K2HgGeSe4 (100) (I-42m, No. 121), 4.0 Å film; HSE06 hybrid DFT; E_surf 0.20 J m-2